First-principles data

According to r²SCAN, Sr_Ca (site 1 of 2) in rhombohedral Ca2RuAgO6 [R3, no. 146] (1 out of 14) has a ΔE_sub of 0.20 eV. At the PBEsol+U level, Ba3NiS4 [R-3c] shows a magnetization M of 0.25 μB/atom. At the r²SCAN+SOC level, the (001) face of orthorhombic Pu [Fddd, no. 70] (10.5-Å-thick slab) shows a work function φ of 3.61 eV. According to SevenNet-l3i5 (machine-learned potential), Sr3RhIn3Sn2 [P-62m] (remark: without LO-TO splitting) has a top zone-centre optical mode of 114 1/cm. According to HSE, Pt substituting for Rh (site 2 of 3) in Sr2Rh4InAs3 [C222] (1 in 12) has a ΔE_sub of 0.50 eV. At the r²SCAN+D3(BJ) level, an isolated sheet of monoclinic TaMoS2Se2 [P2/m, no. 10] (1 ML) shows an energy of cleavage of 0.46 J/m². At the HISS level, the (100) face of tetragonal SrPt2CuGa [I-4m2, no. 119] (4.2-Å-thick slab) shows a calculated band gap of 0.00 eV. According to PET-MAD-S 1.6 (machine-learned potential), V_C^0 (next to 3 Si and 1 Sn) in triclinic SnSi6C2Ge5 [P1, no. 1] (28 atoms per supercell, pure elements as reference) has a defect formation energy of -0.53 eV.